Simulation summary

At the r2SCAN ΔSCF on r2SCAN+rVV10 geometries level, a surface Hf atom (bonded to 6 O, and to Cl of the adsorbate; 1.9 Å below the adsorbate-free surface's top heavy atom; one of 2 alike) beside intact adsorbed TiCl4 on hydroxylated monoclinic HfO2(-111), with 2.3 terminal OH and 2.3 bridging OH per nm² (coverage 0.76 per nm²) (remark: its lab check passed, but had no case like this; a bond of the surface opens; less sure for a transition metal in a compound) shows a core-level Hf 4f7/2 binding-energy shift (relative to the substrate's own line) of 0.01 eV, an initial-state part of the Hf 4f7/2 shift (relative to the substrate's own line) of -0.01 eV and a final-state (screening) part of the Hf 4f7/2 shift (relative to the substrate's own line) of 0.02 eV.